Computed values

Co grown pseudomorphically on Ni(110)
functional: PBEsol
remark: the same calculation in r2SCAN+rVV10 missed its lab check on wetting
energy per atom to add monolayer 2 from the unstrained bulk metal: 0.01 eV
energy per atom to bury the first monolayer under the substrate's top layer: -0.14 eV

Ir(CH3C(O)CHC(CH2)O)(acac)2 adsorbed on Si-terminated IrSi(011) (axes b < a < c), acac: acetylacetonate
functional: rev-vdW-DF2
remark: this method missed its lab check
formation energy (against Ir(s), CH4(g), H2O(g) and H2(g)): 14.29 eV

free-standing (101) slab of polar orthorhombic (Pca21) Hf$_{0.5}$Zr$_{0.5}$O$_{2}$ with 8 cation layers, [001] polar axis, Hf and Zr on alternating atomic planes, coverage per 37 Å² of 2 OH⁻ (positive face) and 2 H⁺ (negative face)
functional: r²SCAN on r²SCAN+rVV10 geometries
remark: not checked against measurements; includes the effect of the field from its faces' net charge; it may have no barrier to the lower form; only metastable
excess energy per surface area (mean of both faces, relative to the crystal and free H2O at 0 K): 1.156 J/m²
energy relative to the bulk monoclinic (P21/c) phase and free H2O at 0 K: 386.5 meV per cation
energy change from the bare film (per pair of charges put on the faces, taking up H2O, negative if favorable): -1.827 eV

the gas-phase dissociative ionization e⁻ + Hf(NH2)2 → Hf(NH2) + NH2⁺ + 2 e⁻
functional: CCSD(T)//ωB97X-D3(BJ)
remark: not checked against measurements; the spin-orbit correction may lower a closed shell slightly too much
thermochemical threshold energy at 0 K: 15.60 eV

gaseous trimethoxy(propyl)silane (Si(nPr)(OMe)3), Si atom (bonded to 3 O and C), isolated molecule
functional: PBEsol ΔSCF on r²SCAN+rVV10 geometries
core-level Si 2p3/2 binding energy (from the vacuum level, calibrated to one measured line): 107.03 eV
core-level Si 2p3/2 binding-energy shift (relative to Si bonded to 4 H in gaseous SiH4): -0.07 eV

SiOCH, modeled as methylated amorphous SiO$_{2}$ with 2.8 Si-CH$_{3}$ and 1.4 OH per nm², reaction O-H* + Ru(EtCp)2 → O-Ru(EtCp)* + EtCpH (Ru(EtCp)2 = bis(ethylcyclopentadienyl)ruthenium) at a full inhibitor layer of bis(dimethylamino)dimethylsilane (bound by SiMe2(NMe2)2 + H* → SiC4H12N* + C2H7N; 0.7 per nm²), 1.45 nm² of surface per supercell
functional: optB88-vdW//r²SCAN+rVV10
remark: not checked against measurements; an unconfirmed saddle; one patch of a glass that a learned potential made; the slab may have a lower form
transition-state energy (relative to the separated reactants): 1.25 eV
activation barrier (from the adsorbed state): 2.28 eV
shift of the transition-state energy by the inhibitor (inhibited less uninhibited surface, each at its best site): 0.44 eV

β-silicon nitride, interstitial O atom, -2 charge state, excluding phonon scattering by free carriers, isotropic average
functional: PBEsol (partly with r²SCAN force constants) + T-matrix and Boltzmann transport
remark: the same calculation in r2SCAN missed its lab check on dopants that give free carriers; the defect's scattering is probably a little low; this method makes the pure crystal's conductivity far too high
lattice thermal conductivity at 300 K (1e17 defects/cm³): 163 W/(m K)
lattice thermal conductivity at 300 K (1e18 defects/cm³): 161 W/(m K)
lattice thermal conductivity at 300 K (1e19 defects/cm³): 145 W/(m K)
lattice thermal conductivity at 300 K (1e20 defects/cm³): 90.9 W/(m K)
lattice thermal conductivity at 300 K (1e21 defects/cm³): 38.7 W/(m K)

nickel monosilicide (Pnma, no. 62), freestanding 0.84 nm thick membrane with (001) surface orientation, made, 12-atomic-layer slab, both surfaces Si-terminated, unrelaxed spacing of 0.59 Å to the subsurface Ni layer, ordered F adlayer (5.9 atoms/nm²) on the top surface, T = 300 K, transport along [010]
functional: PBEsol on rescaled r²SCAN geometries
remark: not checked against measurements; for the clean film: a slightly lower magnetic state may exist
ratio to the clean film's ballistic conductance (along the same crystal direction): 0.932